Task: estimate the r2SCAN result for Ag4In3Sn2 (space group P63/mmc).
Answer: density 8.01 g/cm³, energy above competing phases 79 meV/atom, cohesive energy 2.77 eV/atom and states at Fermi level 0.34 per eV per atom